Simulation summary

[PET-OMat-S (machine-learned potential)] trigonal In₅BN₆ [#157]: lowest ω_opt(Γ) (< 0 if imaginary) = 94.27 cm-1
[PBE+D3(BJ)] Sn2S3Se [Cm], -1.5% biaxial strain in the (100) plane: lowest ω_opt(Γ) (< 0 if imaginary) = 64.69 cm-1
[DFT (PBEsol)] PbSb2O6-type CaSb₂O₆: lowest ω_opt(Γ) (< 0 if imaginary) = 136.6 cm-1, average high-frequency dielectric constant = 3.609, direction-averaged n(0) = 1.900, optical birefringence (extraordinary minus ordinary) = -0.189
[PBEsol+D3(BJ)] CdI2-type MgCl₂, +1.5% (0001) biaxial strain, out-of-plane dimension fixed: lowest ω_opt(Γ) (< 0 if imaginary) = 169.7 cm-1
[DFT (PBEsol)] elpasolite Cs₂AgInCl₆, -2% uniaxial strain parallel to [111]: lowest ω_opt(Γ) (< 0 if imaginary) = 26.78 cm-1
[DFT (PBE)] TiTa [Cmmm]: lowest ω_opt(Γ) (< 0 if imaginary) = 22.00 cm-1
[DFT (LDA)] LiF [Fm-3m], +0.8% uniaxial strain along [001]: lowest ω_opt(Γ) (< 0 if imaginary) = 325.3 cm-1, average high-frequency dielectric constant = 2.117, direction-averaged n(0) = 1.455, optical birefringence (extraordinary minus ordinary) = 0.002 [measured: unstrained LiF (Fm-3m): electronic permittivity 1.92 (square of refractive index), refractive index 1.392 (at 632.8 nm)]
[DFT (PBEsol)] hexagonal CdS, -1.2% equibiaxial strain in (0001): lowest ω_opt(Γ) (< 0 if imaginary) = 40.30 cm-1
[DFT (PBE)] rhombohedral Cs₂FI [#166]: lowest ω_opt(Γ) (< 0 if imaginary) = 38.39 cm-1, average high-frequency dielectric constant = 2.690
[DFT (PBEsol)] WPCl, atomically thin sheet, both in-plane lattice constants changed by +1%: lowest ω_opt(Γ) (< 0 if imaginary) = 218.5 cm-1
[MACE-MPA-0 (machine-learned potential)] hexagonal MgY₂Te₄ [#187], -1% equibiaxial strain in (0001): lowest ω_opt(Γ) (< 0 if imaginary) = 30.44 cm-1
[SevenNet-0 (machine-learned potential)] HfTa2CN2 [P3m1]: lowest ω_opt(Γ) (< 0 if imaginary) = 71.69 cm-1
[GFN1-xTB (tight binding)] 2H-Si₀.₅Ge₀.₅, uniaxial [112̄0] strain of +2.4%, laterally clamped: lowest ω_opt(Γ) (< 0 if imaginary) = 64.23 cm-1
[PET-OMat-S (machine-learned potential)] rhombohedral ordered AlP₀.₅As₀.₅ [#160]: lowest ω_opt(Γ) (< 0 if imaginary) = 86.50 cm-1
[EAM (force field)] W6Ag [Fmmm]: lowest ω_opt(Γ) (< 0 if imaginary) = 41.27 cm-1
[DFT (r2SCAN)] trigonal Ga₂AlSbAs₂ [#156]: lowest ω_opt(Γ) (< 0 if imaginary) = 49.89 cm-1
[PET-OMat-S (machine-learned potential)] rhombohedral ordered Ge₀.₁₂₅Si₀.₈₇₅ [#160]: lowest ω_opt(Γ) (< 0 if imaginary) = 78.87 cm-1
[PET-OMat-S (machine-learned potential)] tetragonal ordered Mg₀.₅Zn₀.₅O [#115], under +3.6% shear between [110] and [001]: lowest ω_opt(Γ) (< 0 if imaginary) = 110.7 cm-1
[DFT (PBEsol)] WNbO4 [Cmmm], +4.5% biaxial strain in the (001) plane, other dimensions held: lowest ω_opt(Γ) (< 0 if imaginary) = 149.3 cm-1
[DFT (PBEsol)] cubic LiRuZn₂ [#225]: lowest ω_opt(Γ) (< 0 if imaginary) = 181.5 cm-1
[PET-MAD-S 1.6 (machine-learned potential)] hexagonal ordered Ta₀.₅Nb₀.₅C [#174], constrained to the TaNbN₂ lattice: lowest ω_opt(Γ) (< 0 if imaginary) = 139.9 cm-1
[DFT (r2SCAN)] SnTiSi2O8 [Cmmm]: lowest ω_opt(Γ) (< 0 if imaginary) = 148.5 cm-1
[MACE-MPA-0 (machine-learned potential)] cubic Ge₇C [#215]: lowest ω_opt(Γ) (< 0 if imaginary) = 84.67 cm-1
[DFT (PBE)] α-AlH₃, +2% uniaxial strain parallel to [0001]: lowest ω_opt(Γ) (< 0 if imaginary) = 304.6 cm-1